Calculated properties

ωB97M-V/C-PCM//B3LYP-D4 gives the reaction of TiF3-NHTi(OH)3 (a model cluster for the oxidized titanium nitride surface) with H2O2 in water that breaks the Ti–N bond without O–O cleavage (3 further explicit waters, etchant at 1 mol/L, a path on which the metal first binds the new group) (remark: this method missed its lab check; includes the metal's uptake of water; the metal may hold too few waters; forms with a further bridge, which can be much lower, were left out) a Gibbs free energy of the third intermediate (bond intact, new non-water ligand on the metal) relative to the separated reactants at 25 °C of -113.6 kJ/mol, a G_rel of the 4th TS (Ti–N bond-breaking step, 25 °C, separated reactants as reference) of -94.7 kJ/mol and a relative free energy of the product complex (PC) at 25 °C, with the sum of the isolated reactants set to zero of -180.6 kJ/mol.
r2SCAN-D4/SMD//B3LYP-D4 predicts that the aqueous cleavage of the Si-O bond of Si(OSiH3)3-OH (a cluster model of SiO2) by NH3 (3 further explicit waters, etchant at 1 mol/L, associative path) (remark: this method missed its lab check; a structure keeps a stray imaginary mode) has a free energy of adduct intermediate IM3 with respect to the isolated reactants at 25 °C of 98.3 kJ/mol.
ωB97M-V/C-PCM//B3LYP-D4 predicts that the aqueous cleavage of the Si-O bond of SiF3-OZr(OH)3 (a cluster model of a silicate of Zr) by F⁻ (3 further explicit waters, etchant at 1 mol/L, associative path) (remark: this method missed its lab check; includes the metal's uptake of water; the metal may hold too few waters; forms with a further bridge, which can be much lower, were left out) has a free energy of adduct intermediate IM3 with respect to the isolated reactants at 25 °C of -89.9 kJ/mol, a G_rel of the 4th TS (Si–O bond-breaking step, 25 °C, separated reactants as reference) of -52.7 kJ/mol and a relative free energy of the product complex (PC) at 25 °C, with the sum of the isolated reactants set to zero of -68.3 kJ/mol.
ωB97M-V/SMD//B3LYP-D4 predicts that Mo–O bond cleavage in MoO2(OH)-OMoO2OH (a cluster model of MoO3) by H2O2 in aqueous solution with the reagent's O–O bond left intact (3 further explicit waters, etchant at 1 mol/L, a path on which the metal first binds the new group) (remark: this method missed its lab check; includes the metal's uptake of water; the metal may hold too few waters; forms with a further bridge, which can be much lower, were left out) has a Gibbs free energy of the third intermediate (bond intact, new non-water ligand on the metal) relative to the separated reactants at 25 °C of 0.0 kJ/mol, a G_rel of the 4th TS (Mo–O bond-breaking step, 25 °C, separated reactants as reference) of 36.3 kJ/mol and a relative free energy of the product complex (PC) at 25 °C, with the sum of the isolated reactants set to zero of 4.0 kJ/mol.
PBE0-D3(BJ)/SMD//B3LYP-D4 gives H3PO4-assisted hydrolysis of the Si–O bond in the SiO2 cluster model Si(OH)F2-OSi(OH)3 in aqueous solution (3 further explicit waters, etchant at 1 mol/L, associative path) (remark: this method missed its lab check) a free energy of adduct intermediate IM3 with respect to the isolated reactants at 25 °C of 34.8 kJ/mol.
PBE0-D3(BJ)/SMD//B3LYP-D4 predicts that the cleavage of the Si–O bond in the Sn silicate model cluster SiF3-OSn(OH)3 by aqueous HF (3 further explicit waters, etchant at 1 mol/L, associative path) (remark: this method missed its lab check; includes the metal's uptake of water; the metal may hold too few waters; forms with a further bridge, which can be much lower, were left out) has a free energy of adduct intermediate IM3 with respect to the isolated reactants at 25 °C of -35.9 kJ/mol, a G_TS4 − ΣG(isolated reactants) at 25 °C (cleavage of the Si–O bond and transfer of H) of -8.4 kJ/mol and a relative free energy of the product complex (PC) at 25 °C, with the sum of the isolated reactants set to zero of -33.1 kJ/mol.
r2SCAN-D4/SMD//B3LYP-D4 gives the aqueous cleavage of the Si-N bond of the silicon oxynitride cluster model Si(OSiH3)2(NH2)-NHSiH3 by F⁻ with NH4⁺ (3 further explicit waters, etchant at 1 mol/L, its parts already together, associative path) (remark: this method missed its lab check) a free energy of adduct intermediate IM3 with respect to the isolated reactants at 25 °C of 21.3 kJ/mol, a ΔG‡ of TS4 (H transfer) measured from the separated reactants at 25 °C of 20.8 kJ/mol, a G_rel of the 4th intermediate (adduct, 25 °C, separated reactants as reference) of 16.4 kJ/mol, a TS5 Gibbs free energy w.r.t. reactants at infinite separation (H transfer, 25 °C) of 11.4 kJ/mol, a relative Gibbs energy of intermediate 5 (adduct, 25 °C, separated reactants = 0) of -11.3 kJ/mol and a Gibbs free energy of TS6 (Si-N bond cleavage) relative to the separated reactants at 25 °C of 1.0 kJ/mol.
ωB97M-V/SMD//B3LYP-D4 predicts that the aqueous Si-O bond scission in Si(NH2)3-OSiH3, a silicon oxynitride cluster, by 2 HF (3 further explicit waters, etchant at 1 mol/L, its parts already together, associative path) (remark: this method missed its lab check) has a free energy of adduct intermediate IM3 with respect to the isolated reactants at 25 °C of -112.5 kJ/mol, a G_rel of the 4th TS (Si–O bond-breaking step, 25 °C, separated reactants as reference) of -36.6 kJ/mol and a relative free energy of the product complex (PC) at 25 °C, with the sum of the isolated reactants set to zero of -88.9 kJ/mol.
r2SCAN-D4/SMD//B3LYP-D4 predicts that the aqueous cleavage of the Si-N bond of Si(OSiH3)(NH2)2-NHSiH3 (a cluster model of silicon oxynitride) by HF2⁻ with NH4⁺ (3 further explicit waters, etchant at 1 mol/L, its parts already together, associative path) (remark: this method missed its lab check) has a free energy of adduct intermediate IM3 with respect to the isolated reactants at 25 °C of -62.5 kJ/mol, a ΔG(TS4) vs. separated reactants (2 H transfers, 25 °C) of -23.9 kJ/mol, a G_rel of the 4th intermediate (adduct, 25 °C, separated reactants as reference) of -27.4 kJ/mol, a relative Gibbs energy of transition state 5 (Si–N scission, 25 °C, separated reactants = 0) of -9.4 kJ/mol and a relative free energy of the product complex (PC) at 25 °C, with the sum of the isolated reactants set to zero of -97.6 kJ/mol.
ωB97M-V/C-PCM//B3LYP-D4 gives the aqueous-phase attack of the OH⁻ ion that cleaves the Si–N bond of Si(OH)3-NH2 (a cluster representing silicon nitride) (2 further explicit waters, etchant at 1 mol/L, associative path) (remark: this method missed its lab check) a free energy of adduct intermediate IM3 with respect to the isolated reactants at 25 °C of -7.3 kJ/mol, a G_rel of the 4th TS (Si–N bond-breaking step, 25 °C, separated reactants as reference) of -8.6 kJ/mol and a relative free energy of the product complex (PC) at 25 °C, with the sum of the isolated reactants set to zero of -64.9 kJ/mol.
ωB97M-V/SMD//B3LYP-D4 gives the aqueous cleavage of the Si-N bond of Si(NH2)2-NH in the ring Si(NH2)2NH(SiH2NH)3 (a cluster model of silicon nitride) by acid hydrolysis with H3O⁺ (3 further explicit waters, etchant at 1 mol/L, associative path) (remark: this method missed its lab check) a free energy of adduct intermediate IM3 with respect to the isolated reactants at 25 °C of -38.4 kJ/mol, a G_rel of the 4th intermediate (adduct, 25 °C, separated reactants as reference) of -38.5 kJ/mol, a G_rel of the 4th TS (Si–N bond-breaking step, 25 °C, separated reactants as reference) of -27.6 kJ/mol and a relative free energy of the product complex (PC) at 25 °C, with the sum of the isolated reactants set to zero of -102.7 kJ/mol.
ωB97M-V/C-PCM//B3LYP-D4 gives the aqueous cleavage of the Si-N bond of SiF3-N(SiH3)2 (a cluster model of silicon nitride) by H2O2 with its O-O bond intact (3 further explicit waters, etchant at 1 mol/L, associative path) (remark: this method missed its lab check) a free energy of adduct intermediate IM3 with respect to the isolated reactants at 25 °C of 15.2 kJ/mol, a relative Gibbs energy of TS4 (Si-O bond forming, 25 °C, separated reactants = 0) of 36.5 kJ/mol, a G_rel of the 4th intermediate (adduct, 25 °C, separated reactants as reference) of 26.4 kJ/mol, a ΔG(TS5) vs. separated reactants (3 H transfers, 25 °C) of 41.3 kJ/mol, a relative Gibbs energy of intermediate 5 (adduct, 25 °C, separated reactants = 0) of 15.3 kJ/mol and a Gibbs energy of the sixth transition state relative to the separated reactants (Si-N breaks and H transfer, 25 °C) of 45.6 kJ/mol.
r2SCAN-D4/SMD//B3LYP-D4 gives the aqueous-phase attack of the H2F3⁻ ion that cleaves the Si–N bond of Si(NH2)F2-NHSiH3 (a cluster representing silicon nitride) (3 further explicit waters, etchant at 1 mol/L, associative path) (remark: this method missed its lab check) a free energy of adduct intermediate IM3 with respect to the isolated reactants at 25 °C of -41.6 kJ/mol, a ΔG(TS4) vs. separated reactants (3 H transfers, 25 °C) of -35.2 kJ/mol, a G_rel of the 4th intermediate (adduct, 25 °C, separated reactants as reference) of -80.6 kJ/mol, a relative Gibbs energy of transition state 5 (Si–N scission, 25 °C, separated reactants = 0) of -57.8 kJ/mol and a relative free energy of the product complex (PC) at 25 °C, with the sum of the isolated reactants set to zero of -107.0 kJ/mol.
PBE0-D3(BJ)/SMD//B3LYP-D4 gives HF attack on a Zr(OH)3-OZr(OH)3 cluster representing ZrO2 with Zr–O bond rupture in aqueous medium (6 further explicit waters, etchant at 1 mol/L, a path on which the metal first binds the new group) (remark: this method missed its lab check; includes the metal's uptake of water; the metal may hold too few waters; forms with a further bridge, which can be much lower, were left out) a Gibbs free energy of the third intermediate (bond intact, new non-water ligand on the metal) relative to the separated reactants at 25 °C of -70.3 kJ/mol and a relative free energy of the product complex (PC) at 25 °C, with the sum of the isolated reactants set to zero of -90.1 kJ/mol.
r2SCAN-D4/SMD//B3LYP-D4 predicts that the aqueous cleavage of the Si-O bond of SiF3-OSi(OSiH3)3 (a cluster model of SiO2) by water (helped by H3PO4) (3 further explicit waters, etchant at 1 mol/L, associative path) (remark: this method missed its lab check; a structure keeps a stray imaginary mode) has a free energy of adduct intermediate IM3 with respect to the isolated reactants at 25 °C of 22.6 kJ/mol.
LC-ωPBE-D3(BJ)/SMD//B3LYP-D4 predicts that the Si–O bond-breaking reaction of the HF2⁻ anion with the tin silicate cluster SiF3-OSn(OH)3 in water (3 further explicit waters, etchant at 1 mol/L, associative path) (remark: this method missed its lab check; includes the metal's uptake of water; the metal may hold too few waters; forms with a further bridge, which can be much lower, were left out) has a free energy of adduct intermediate IM3 with respect to the isolated reactants at 25 °C of -63.4 kJ/mol, a G_rel of the 4th intermediate (adduct, 25 °C, separated reactants as reference) of -63.8 kJ/mol, a relative Gibbs energy of transition state 5 (Si–O scission, 25 °C, separated reactants = 0) of -33.1 kJ/mol and a relative free energy of the product complex (PC) at 25 °C, with the sum of the isolated reactants set to zero of -79.4 kJ/mol.